First-principles data

Formula  Symmetry  Method  net spin moment [μB per atom]
lutetium oxychloride (LuOCl)  P4/nmm, #129  rev-vdW-DF2  0.00